[r2SCAN] a-InGaZnO4 model prepared by cooling at 3 K/ps, O atom (bonded to 1 In, 1 Ga and 1 Zn; 3.91 Å from the defect) at interstitial H (charge -1; as a hydroxyl; nearest metals Ga at 2.3 Å, Zn at 2.5 Å, Zn at 2.6 Å, In at 3.0 Å and Zn at 3.1 Å) (remark: not checked against measurements; a learned potential made the glass; it may ionize in a larger cell; metals trap two of the electrons, and in HSE06 such forms are almost never as stable as charge +1; without the cell's charged background, about 0.2 eV higher per unit of positive charge; with the core hole its sign may differ): initial-state O 1s core-level binding energy shift relative to the O average in the defect-free film = 0.05 eV, initial-state O 1s core-level shift (CLS) from the same atom's binding energy in the pristine structure = 0.34 eV
[r2SCAN] amorphous oxide with a metal composition of In:Ga:Zn = 4:2:3, O atom (bonded to 1 In, 1 Ga and 1 Zn; 2.87 Å from the defect) at an O vacancy holding two H (charge +2; as one H on metal and a hydroxyl; the missing O was bonded to 1 In, 1 Ga and 2 Zn; nearest metals Ga at 1.8 Å, Zn at 2.1 Å, In at 2.5 Å, Zn at 2.9 Å and Zn at 3.5 Å) (remark: not checked against measurements; a learned potential made the glass; without the cell's charged background, about 0.2 eV higher per unit of positive charge; with the core hole its sign may differ): initial-state O 1s core-level binding energy shift relative to the O average in the defect-free film = 0.37 eV, initial-state O 1s core-level shift (CLS) from the same atom's binding energy in the pristine structure = 0.10 eV
[r2SCAN] amorphous oxide with a metal composition of In:Ga:Zn = 2:1:3, O atom (bonded to 1 In, 1 Ga and 2 Zn; 3.66 Å from the defect) at an O vacancy holding two H (charge 0; as two H on metals; the missing O was bonded to 1 In, 1 Ga and 2 Zn; nearest metals Ga at 1.9 Å, Zn at 2.1 Å, Zn at 2.1 Å, In at 2.4 Å and Zn at 3.3 Å) (remark: not checked against measurements; a learned potential made the glass; with the core hole its sign may differ): initial-state O 1s core-level binding energy shift relative to the O average in the defect-free film = -0.12 eV, initial-state O 1s core-level shift (CLS) from the same atom's binding energy in the pristine structure = -0.09 eV
[r2SCAN] amorphous In2O3, O atom (bonded to 3 In; 2.86 Å from the defect) at interstitial H (charge -1; as H on metal; nearest metals In at 1.9 Å, In at 1.9 Å, In at 2.6 Å, In at 2.6 Å and In at 3.8 Å) (remark: not checked against measurements; a learned potential made the glass; usually not the lowest form at this charge; without the cell's charged background, about 0.2 eV higher per unit of positive charge; with the core hole its sign may differ): initial-state O 1s core-level binding energy shift relative to the O average in the defect-free film = -0.35 eV, initial-state O 1s core-level shift (CLS) from the same atom's binding energy in the pristine structure = -0.25 eV
[r2SCAN] amorphous In-Ga mixed oxide with a molar In-to-Ga ratio of 3:1, O atom (bonded to 3 In; 2.85 Å from the defect) at an O vacancy holding two H (charge +2; as one H on metal and a hydroxyl; the missing O was bonded to 1 In and 2 Ga; nearest metals Ga at 1.7 Å, Ga at 2.2 Å, In at 2.4 Å, In at 3.2 Å and Ga at 3.4 Å) (remark: not checked against measurements; a learned potential made the glass; includes a lasting rearrangement of the glass; without the cell's charged background, about 0.2 eV higher per unit of positive charge; with the core hole its sign may differ): initial-state O 1s core-level binding energy shift relative to the O average in the defect-free film = -0.35 eV, initial-state O 1s core-level shift (CLS) from the same atom's binding energy in the pristine structure = 0.34 eV
[r2SCAN] amorphous oxide with a metal composition of In:Ga:Zn = 5:1:6, O atom (bonded to 4 In; 2.90 Å from the defect) at interstitial H (charge -1; as H on metal; nearest metals In at 1.9 Å, In at 1.9 Å, In at 2.8 Å, Zn at 3.0 Å and Zn at 3.2 Å) (remark: not checked against measurements; a learned potential made the glass; usually not the lowest form at this charge; without the cell's charged background, about 0.2 eV higher per unit of positive charge; with the core hole its sign may differ): initial-state O 1s core-level binding energy shift relative to the O average in the defect-free film = 0.17 eV, initial-state O 1s core-level shift (CLS) from the same atom's binding energy in the pristine structure = 0.09 eV
[r2SCAN] amorphous In-Ga-Zn oxide (In:Ga:Zn = 2:1:1), O atom (bonded to 2 In and 1 Ga; 3.45 Å from the defect) at interstitial H (charge -1; as a hydroxyl; nearest metals In at 2.5 Å, In at 2.7 Å, Zn at 2.8 Å, Zn at 2.8 Å and In at 2.9 Å) (remark: not checked against measurements; a learned potential made the glass; the structure isn't a minimum in HSE06; metals trap two of the electrons, and in HSE06 such forms are almost never as stable as charge +1; includes a lasting rearrangement of the glass; without the cell's charged background, about 0.2 eV higher per unit of positive charge; with the core hole its sign may differ): initial-state O 1s core-level binding energy shift relative to the O average in the defect-free film = -0.43 eV, initial-state O 1s core-level shift (CLS) from the same atom's binding energy in the pristine structure = 0.20 eV
[r2SCAN] amorphous Ga-Zn mixed oxide with a molar Ga-to-Zn ratio of 5:1, O atom (bonded to 3 Ga; 2.58 Å from the defect) at an O vacancy (charge 0; the missing O was bonded to 2 Ga and 1 Zn; nearest metals Ga at 1.6 Å, Ga at 1.8 Å, Zn at 2.5 Å, Ga at 3.0 Å and Ga at 3.3 Å) (remark: not checked against measurements; a learned potential made the glass; with the core hole its sign may differ): initial-state O 1s core-level binding energy shift relative to the O average in the defect-free film = 0.12 eV, initial-state O 1s core-level shift (CLS) from the same atom's binding energy in the pristine structure = 0.02 eV